Computed values

compound & space group & system & method & remark & result \\
\hline
trigonal MgZnSe₂(11-20) surface & No. 156 & 4.1 Å thick film & HSE06@PBE & - & theoretical band gap 3.87 eV \\
hexagonal NbMoN₂(11-20) surface & No. 187 & 7.3 Å thick film & GGA-PBEsol & - & work function 4.13 eV \\
ZrTaAlC & P-6m2 & Hf substituting for Zr, 12.5% Hf & optB88-vdW & - & density of states within about 0.4 eV of the Fermi level 0.350 states/eV per atom \\
WMoS2Te2 & P-6m2 & neutral Mo vacancy, 24-atom cell, from the pure elements & rev-vdW-DF2 & doubtful & defect formation energy 2.53 eV \\
ZrCo6Si4Ge2 & P3m1 & - & RPBE & doubtful: it includes the strain energy of another functional's geometry & energy of mixing from ZrCo6Ge6 and ZrCo6Si6 in the P6/mmm structure -3.239 meV/atom \\
C49-titanium disilicide & - & W-on-Ti substitution, doped with 25% tungsten & GGA-PBE & - & density of states within about 0.4 eV of the Fermi level 0.398 states/eV per atom \\
gallium(II) telluride (GaTe) & - & isolated sheet & r2SCAN meta-GGA & - & lattice constant a 4.097 Å; lattice constant b 23.63 Å; mean distance to the nearest neighbour 2.547 Å; height between the outermost atoms 5.389 Å; mean distance from Te to its 3 nearest neighbours 2.675 Å \\
rock-salt LiCl & Fm-3m & Mg substituting for Li, 1 in 16 & r2SCAN meta-GGA & doubtful: it includes the strain energy of another functional's geometry & substitution energy 3.60 eV \\
rhombohedral InGaMgO₄ & No. 160 & neutral In antisite on the Ga site, 28-atom host supercell, chemical potentials taken from the elemental phases & DFT-LDA & doubtful: it includes the strain energy of another functional's geometry & defect formation energy 1.43 eV \\
A-type scandium(III) oxide(0001) surface & - & 11.1 Å thick film & r2SCAN meta-GGA & - & electron affinity 2.97 eV \\
hexagonal iron palladium (FePd) & No. 194 & (10-10)-oriented surface, 4.6 Å thick film & GGA-PBE & - & net moment 1.67 μB/atom \\
2H-SiGe(10-10) surface & - & 6.8 Å film with H-terminated surfaces & GGA-PBEsol & - & electron affinity 3.56 eV \\